Simulation summary

crystal	case	functional	remark	substitution energy [eV]
MAX-phase GaTi2N	niobium substitutional on titanium, 1 out of 16	vdW-DF-cx	doubtful: it includes the strain energy of another functional's geometry	1.04